adsorbed H atom on the bare (100) surface of copper, adsorbate surface density 0.99 × 10¹⁸ m⁻²; r2SCAN+rVV10; distortion energy of the surface on adsorption 0.03 eV; interaction term of the adsorption energy, with adsorbate and surface in their deformed geometries -2.68 eV; non-local van der Waals contribution to the adsorption energy -0.04 eV; ΔZPE_ads 0.11 eV; top harmonic vibrational wavenumber of the adsorbate 734 cm⁻¹
MeOH adsorbed on hydroxylated anatase TiO2(001), with 4.7 terminal OH per nm², molecular adsorption, coverage 0.78 nm⁻²; r2SCAN+rVV10 (remark: the real surface's reconstruction is left out); distortion energy of the surface on adsorption 0.17 eV; deformation energy of the adsorbate 0.02 eV; interaction term of the adsorption energy, with adsorbate and surface in their deformed geometries -1.04 eV; non-local van der Waals contribution to the adsorption energy -0.14 eV; ΔZPE_ads 0.07 eV; top harmonic vibrational wavenumber of the adsorbate 3377 cm⁻¹
iPrOH adsorbed on a free sheet of graphene, molecular adsorption, coverage 0.77 nm⁻²; r2SCAN+rVV10; distortion energy of the surface on adsorption 0.00 eV; deformation energy of the adsorbate 0.00 eV; interaction term of the adsorption energy, with adsorbate and surface in their deformed geometries -0.32 eV; non-local van der Waals contribution to the adsorption energy -0.21 eV
HNMe2 adsorbed on Si(111), with one H on each top Si atom, molecular adsorption, coverage 0.87 nm⁻²; r2SCAN+rVV10; distortion energy of the surface on adsorption 0.02 eV; deformation energy of the adsorbate 0.00 eV; interaction term of the adsorption energy, with adsorbate and surface in their deformed geometries -0.29 eV; non-local van der Waals contribution to the adsorption energy -0.19 eV
MeNH2 adsorbed on α-cristobalite SiO2(101) with 4.9 single silanols per nm², molecular adsorption, coverage 0.61 nm⁻²; r2SCAN+rVV10; distortion energy of the surface on adsorption 0.41 eV; deformation energy of the adsorbate 0.01 eV; interaction term of the adsorption energy, with adsorbate and surface in their deformed geometries -1.31 eV; non-local van der Waals contribution to the adsorption energy -0.16 eV
atomic fluorine on bare m-HfO2(-111), adsorbate surface density 0.76 × 10¹⁸ m⁻²; r2SCAN+rVV10; distortion energy of the surface on adsorption 2.26 eV; interaction term of the adsorption energy, with adsorbate and surface in their deformed geometries -5.48 eV; non-local van der Waals contribution to the adsorption energy -0.13 eV; ΔZPE_ads 0.05 eV; top harmonic vibrational wavenumber of the adsorbate 462 cm⁻¹
1,3-dimethylimidazol-2-ylidene adsorbed on 4H-SiC(0001), with one OH on each top Si atom, molecular adsorption, coverage 1.02 nm⁻²; r2SCAN+rVV10 (remark: an idealized termination; at best metastable, as a reacted form is lower in r2SCAN+rVV10); distortion energy of the surface on adsorption 0.55 eV; deformation energy of the adsorbate 0.04 eV; interaction term of the adsorption energy, with adsorbate and surface in their deformed geometries -1.35 eV; non-local van der Waals contribution to the adsorption energy -0.37 eV
AlMe2Cl adsorbed on amorphous InGaZnO4 with 6.9 OH per nm², coverage 0.86 per nm², intact; r2SCAN+rVV10 (remark: one small patch, and a learned potential made the glass; the surface is metastable, as it has a lower form; a bond of the surface opens); distortion energy of the surface on adsorption 1.03 eV; deformation energy of the adsorbate 0.79 eV; interaction term of the adsorption energy, with adsorbate and surface in their deformed geometries -4.13 eV; non-local van der Waals contribution to the adsorption energy -0.35 eV
BH3 adsorbed on the clean C54 TiSi2(001) surface, molecular adsorption, coverage 0.64 nm⁻²; r2SCAN+rVV10 (remark: the thin slab distorts; the surface is metastable, as it has a lower form; a bond of the surface opens); distortion energy of the surface on adsorption 0.41 eV; deformation energy of the adsorbate 1.22 eV; interaction term of the adsorption energy, with adsorbate and surface in their deformed geometries -3.92 eV; non-local van der Waals contribution to the adsorption energy -0.11 eV; ΔZPE_ads 0.08 eV; top harmonic vibrational wavenumber of the adsorbate 2502 cm⁻¹
CH3F on Ir(111) with one fcc-hollow O per four surface Ir atoms in a (2×2) arrangement, molecular adsorption, coverage 0.98 nm⁻²; r2SCAN+rVV10; distortion energy of the surface on adsorption 0.02 eV; deformation energy of the adsorbate 0.02 eV; interaction term of the adsorption energy, with adsorbate and surface in their deformed geometries -0.53 eV; non-local van der Waals contribution to the adsorption energy -0.22 eV; ΔZPE_ads 0.03 eV; top harmonic vibrational wavenumber of the adsorbate 3155 cm⁻¹
SiMe3(NHSiMe3) adsorbed on amorphous Al2O3 with 7.2 F per nm², molecular adsorption, coverage 0.45 nm⁻²; r2SCAN+rVV10 (remark: one small patch, and a learned potential made the glass; the surface is metastable, as it has a lower form; a bond of the surface opens); distortion energy of the surface on adsorption 1.32 eV; deformation energy of the adsorbate 0.66 eV; interaction term of the adsorption energy, with adsorbate and surface in their deformed geometries -3.70 eV; non-local van der Waals contribution to the adsorption energy -0.56 eV
adsorbed H atom on the bare (111) surface of nickel, adsorbate surface density 1.20 × 10¹⁸ m⁻²; r2SCAN+rVV10; distortion energy of the surface on adsorption 0.01 eV; interaction term of the adsorption energy, with adsorbate and surface in their deformed geometries -2.94 eV; non-local van der Waals contribution to the adsorption energy -0.04 eV; ΔZPE_ads 0.18 eV; top harmonic vibrational wavenumber of the adsorbate 1148 cm⁻¹
β-Si3N4(0001) surface bearing 6.0 NH2 and 6.0 NH per nm², with adsorbed RuO4, molecular adsorption, coverage 0.67 nm⁻²; r2SCAN+rVV10 (remark: the gap nearly closes, so it's sensitive to the cell and method); distortion energy of the surface on adsorption 0.04 eV; deformation energy of the adsorbate 0.02 eV; interaction term of the adsorption energy, with adsorbate and surface in their deformed geometries -0.71 eV; non-local van der Waals contribution to the adsorption energy -0.24 eV; ΔZPE_ads -0.01 eV; top harmonic vibrational wavenumber of the adsorbate 963 cm⁻¹
HNEt2 adsorbed on bare monoclinic ZrO2(-111), molecular adsorption, coverage 0.75 nm⁻²; r2SCAN+rVV10; distortion energy of the surface on adsorption 0.20 eV; deformation energy of the adsorbate 0.16 eV; interaction term of the adsorption energy, with adsorbate and surface in their deformed geometries -1.91 eV; non-local van der Waals contribution to the adsorption energy -0.44 eV
adsorbed H atom on the bare (0001) surface of titanium, adsorbate surface density 0.84 × 10¹⁸ m⁻²; r2SCAN+rVV10 (remark: the slab's magnetism is unchecked; the slab's magnetism is probably much exaggerated); distortion energy of the surface on adsorption 0.02 eV; interaction term of the adsorption energy, with adsorbate and surface in their deformed geometries -3.56 eV; non-local van der Waals contribution to the adsorption energy -0.03 eV; ΔZPE_ads 0.18 eV; top harmonic vibrational wavenumber of the adsorbate 993 cm⁻¹
HNEt2 adsorbed on bare NiAl(110), molecular adsorption, coverage 1.08 nm⁻²; r2SCAN+rVV10; distortion energy of the surface on adsorption 0.14 eV; deformation energy of the adsorbate 0.16 eV; interaction term of the adsorption energy, with adsorbate and surface in their deformed geometries -1.52 eV; non-local van der Waals contribution to the adsorption energy -0.39 eV
AlEt3 adsorbed on Ge(100)-(2×1), with one Cl on each dimer atom, molecular adsorption, coverage 0.78 nm⁻²; r2SCAN+rVV10 (remark: at best metastable, as a reacted form is lower in r2SCAN+rVV10); distortion energy of the surface on adsorption 0.03 eV; deformation energy of the adsorbate 0.06 eV; interaction term of the adsorption energy, with adsorbate and surface in their deformed geometries -0.65 eV; non-local van der Waals contribution to the adsorption energy -0.39 eV
TMGa on the bare AlN(10-10) surface, molecular adsorption, coverage 1.08 nm⁻²; r2SCAN+rVV10 (remark: partly dissociated, with a bond stretched by over 18%; at best metastable, as a reacted form is lower in r2SCAN+rVV10); distortion energy of the surface on adsorption 0.71 eV; deformation energy of the adsorbate 2.36 eV; interaction term of the adsorption energy, with adsorbate and surface in their deformed geometries -5.16 eV; non-local van der Waals contribution to the adsorption energy -0.42 eV
SiH(NMe2)3 adsorbed on fluorinated wurtzite ZnO(10-10), with 11.9 F per nm², molecular adsorption, coverage 0.75 nm⁻²; r2SCAN+rVV10 (remark: the surface is metastable, as it has a lower form; a bond of the surface opens); distortion energy of the surface on adsorption 0.85 eV; deformation energy of the adsorbate 0.50 eV; interaction term of the adsorption energy, with adsorbate and surface in their deformed geometries -2.94 eV; non-local van der Waals contribution to the adsorption energy -0.54 eV
InMe3 adsorbed on bare NiSi(010), in the setting Pnma, whose b is the shortest axis, molecular adsorption, coverage 0.89 nm⁻²; r2SCAN+rVV10 (remark: partly dissociated, with a bond stretched by over 18%; the thin slab distorts; the surface is metastable, as it has a lower form; at best metastable, as a reacted form is lower in r2SCAN+rVV10); distortion energy of the surface on adsorption 0.30 eV; deformation energy of the adsorbate 1.79 eV; interaction term of the adsorption energy, with adsorbate and surface in their deformed geometries -3.66 eV; non-local van der Waals contribution to the adsorption energy -0.49 eV
MeOH adsorbed on hydroxylated β-Ga2O3(010), with 5.8 terminal OH and 5.8 bridging OH per nm², molecular adsorption, coverage 0.73 nm⁻²; r2SCAN+rVV10; distortion energy of the surface on adsorption 0.37 eV; deformation energy of the adsorbate 0.02 eV; interaction term of the adsorption energy, with adsorbate and surface in their deformed geometries -1.49 eV; non-local van der Waals contribution to the adsorption energy -0.25 eV; ΔZPE_ads 0.08 eV; top harmonic vibrational wavenumber of the adsorbate 3530 cm⁻¹
atomic sulfur on Ru(0001) precovered with a monolayer of H at fcc hollow sites, adsorbate surface density 0.99 × 10¹⁸ m⁻²; r2SCAN+rVV10; distortion energy of the surface on adsorption 1.24 eV; interaction term of the adsorption energy, with adsorbate and surface in their deformed geometries -5.58 eV; non-local van der Waals contribution to the adsorption energy -0.21 eV; ΔZPE_ads 0.05 eV; top harmonic vibrational wavenumber of the adsorbate 394 cm⁻¹
GeCl4 adsorbate on a clean TiN(100) substrate, molecular adsorption, coverage 0.86 nm⁻²; r2SCAN+rVV10 (remark: partly dissociated, with a bond stretched by over 18%); distortion energy of the surface on adsorption 0.74 eV; deformation energy of the adsorbate 5.25 eV; interaction term of the adsorption energy, with adsorbate and surface in their deformed geometries -10.44 eV; non-local van der Waals contribution to the adsorption energy -0.60 eV; ΔZPE_ads -0.01 eV; top harmonic vibrational wavenumber of the adsorbate 315 cm⁻¹
GaEt3 adsorbed on hydroxylated bixbyite In2O3(111), with 3.4 bridging OH per nm², molecular adsorption, coverage 0.56 nm⁻²; r2SCAN+rVV10 (remark: at best metastable, as a reacted form is lower in r2SCAN+rVV10); distortion energy of the surface on adsorption 0.17 eV; deformation energy of the adsorbate 0.50 eV; interaction term of the adsorption energy, with adsorbate and surface in their deformed geometries -2.33 eV; non-local van der Waals contribution to the adsorption energy -0.62 eV